DFT results

At the hybrid DFT (HSE06) level, interstitial Ta in monoclinic HfO2 (P21/c) (charge 0, spin 1/2, about C1 symmetry, nucleus: Hf with 7 O at 2.12 to 2.26 Å and 1 Ta at 2.64 Å, 2.64 Å from the atom with the most spin) (remark: hardly checked against measurements for such a metal; the orbital term is left out, and may be large; the isotropic part lacks core polarization) shows a Hf-177 isotropic HFCC of 78.3 MHz and a ¹⁷⁷Hf anisotropic hyperfine parameter b (A∥ = a + 2b) of 11.4 MHz.